{"compound": "AlH(CH₃)₂Cl(a) + Cu(a) → Al(CH₃)₂Cl(a) + CuH(a) on θ-CuAl₂(001) (Al-terminated)", "method": "rev-vdW-DF2", "Al-H distance in the transition state (breaking bond) [Å]": 2.93, "H-Cu distance in the transition state (forming bond) [Å]": 2.28, "magnitude of the transition state's imaginary frequency (rigid slab) [cm-1]": 489, "net Bader charge on the adsorbate in the transition state [e]": -2.00, "zero-point correction to the forward barrier [eV]": -0.06}
{"compound": "Al-terminated NiAl(100) with one Ni atom 4.3 Å below the surface replaced by C", "system": "C does not stay on-site when relaxed", "method": "BEEF-vdW on rescaled rev-vdW-DF2 geometries", "remark": "the same calculation in rev-vdW-DF2 missed its lab check on pure metals; the clean slab may be magnetic; run without spin, though it may be magnetic", "substitution energy (C taken from gaseous CH4 minus 2 H2, Ni returned to ferromagnetic solid Ni) [eV]": 4.72}
{"compound": "single Mo adatom on a free-standing pristine InSe monolayer", "method": "RPBE on r2SCAN+rVV10 geometries", "remark": "not checked against measurements; the top is a crossing of two electronic states; the highest hop lies on one face, not in the crossing; assumes that the spin changes freely", "barrier to pass through the sheet from its deepest site [eV]": 1.87}
{"compound": "Si–N scission reaction between F⁻ and a water-solvated silicon nitride cluster (Si(OH)F₂-NHSiH₃)", "system": "3 additional explicit water molecules, 1 M etchant, associative mechanism", "method": "ωB97M-V/C-PCM//B3LYP-D4", "remark": "this method missed its lab check; ωB97M-V's Si-N barriers are far below those from measured etch rates", "Gibbs energy barrier at 25 °C (largest rise from the reactants or any minimum reached first, even off the path) [kJ/mol]": 61.0, "log10 of the Eyring rate per bond in s⁻¹ (25 °C, 1 mol/L of etchant)": 2.1}